## OH-covered SiO$_2$ (0001) surface (α-quartz model) with 9.7 silanediol-type hydroxyls per nm², counted as OH, etch step (*O)2SiF2 + H2O(g) → (*O)SiF2(OH) + *OH (H2O breaking the Si-O back bond), 1.44 nm² cell
r2SCAN+rVV10 results
Si-O distance of the newly formed bond in the product: 1.62 Å
O-H distance of the newly formed bond in the product: 0.97 Å